(101) surface of α-cristobalite SiO2 with 4.9 Q³ silanols per nm², reaction O-AlMe2* + MeNH2 → O-AlMe(NHMe)* + CH4 (co-reactant's ligand exchange; following O-H* + AlMe3 → O-AlMe2* + CH4; the grafted Al is bonded to one O and one OH of the surface), 1.63 nm² supercell | r²SCAN+rVV10 | energy of the slab's highest occupied state with respect to vacuum prior to reaction -6.67 eV | energy of the slab's lowest unoccupied state relative to the vacuum level before reaction -1.56 eV